[optB86b-vdW on r2SCAN geometries] nickel monoaluminide in Pm3̄m, no. 221, vacancy-mediated migration of Co, substitutional on the Al site, paired with an Al vacancy, chemical potentials limited by the elemental phases or spontaneous vacancy formation, competing compounds neglected (remark: the same calculation in r2SCAN missed its lab check; an upper bound; diffusion in real samples may be far faster): Ni-rich activation energy for diffusion via equilibrium vacancies = 2.52 eV, Al-rich activation energy for diffusion via equilibrium vacancies = 3.59 eV